Compound  Method  Remark  Result
WS2 containing 10^19.3 Ta atoms/cm³, grown at 900 °C and anion richness 0 (0 = anion-poor, 1 = anion-rich)  VASP (PBEsol with hybrid band edges)  in holes, at the solubility limit  log10 of the doping limit per cm³ 19.92
GaN: GaN with 2 N and 2 H added, in charge state +2, structure 105f0e  Ours   (PBEsol)  -  energy from the start -0.10 eV
Al38Ga10N48 containing sulfur as an impurity  VASP (PBEsol, Makov-Payne)  -  (+/−) depth -0.502 eV; optical ionisation energy 0.314 eV
full-Heusler NbNi2Sn  r2SCAN meta-GGA  -  magnetic moment 0.00 μB/atom